Computed values

Compound; Space group; System; Method; Remark; Result
vacuum-separated Hf0.5Zr0.5O2 (111) slab containing 3 cation layers and constructed from the monoclinic structure (space group P21/c); -; Hf and Zr in alternate planes, with 4 H2O taken up on each face per 49 Å² cell; r2SCAN on r2SCAN+rVV10 geometries; not checked against measurements; relative energy ΔE taking the bulk m-phase (P21/c) and isolated H2O at 0 K as zero -101.0 meV per cation
monoclinic HfO2; P21/c; Pd on Hf's site, charge 0; r²SCAN; such values missed their lab check, which had only other elements; "initial-state Hf 4f BE shift vs. pristine bulk (one atom, 3.1 Å from defect center) 0.04 eV; initial-state Hf 4f BE shift vs. pristine bulk (one atom, 3.3 Å from defect center) 0.10 eV; initial-state Hf 4f BE shift vs. pristine bulk (one atom at 3.4 Å from the defect center, lower-valued of 2 distinct environments there) -0.03 eV; initial-state chemical shift of the hafnium 4f binding energy, referenced to the perfect lattice, for the atom with the higher value of 2 distinct kinds lying 3.4 Å from the centre of the defect 0.05 eV; initial-state Hf 4f BE shift vs. pristine bulk (one atom at 3.6 Å from the defect center, lower-valued of 2 distinct environments there) -0.21 eV; initial-state chemical shift of the hafnium 4f binding energy, referenced to the perfect lattice, for the atom with the higher value of 2 distinct kinds lying 3.6 Å from the centre of the defect -0.12 eV"